Simulation summary

r²SCAN predicts that the Ca 2p XPS peak of WCaO4 (space group I41/a, tetragonal) (reference: calcium, in space group 225) has a core-level-to-VBM binding energy difference of 344.10 eV, a shift in binding energy of -2.10 eV, an initial-state CLS of -4.94 eV and a final-state contribution to the core-level shift of 2.84 eV.

r²SCAN+rVV10 gives La2Cl5 (space group P21/m, monoclinic) (at a temperature of 300 K) a median group velocity vg of the heat carriers in the direction of maximum thermal conductivity of 1.7 km s⁻¹ and a median heat-carrier lifetime in the most thermally conductive direction of 10 ps.